Calculated properties

[DFT-r2SCAN] CaMgGe2O6 in C2/c: total magnetic moment per atom = 0.00 μB per atom
[DFT-r2SCAN] Zn8Ga4TaSb3N16 in P1, triclinic: total magnetic moment per atom = 0.00 μB per atom
[DFT-r2SCAN] Ti13Mo6N21 in P-31m: total magnetic moment per atom = 0.00 μB per atom
[DFT-r2SCAN] CrMnFeAl3Si3 in C2/m, monoclinic: total magnetic moment per atom = 0.00 μB per atom